- amorphous InGaZnO4 quenched at 3 K/ps, O atom (bonded to 1 In, 1 Ga and 1 Zn; 3.63 Å from the defect) at an O vacancy holding one H (charge +1; as H on metal; the missing O was bonded to 1 In, 1 Ga and 1 Zn; nearest metals In at 1.7 Å, Ga at 2.1 Å, Zn at 2.2 Å, Zn at 2.8 Å and Ga at 3.0 Å): LAK on r²SCAN geometries (remark: such values missed their lab check; a learned potential made the glass) ¹⁷O quadrupole coupling C_Q (eQV_zz/h) 4.75 MHz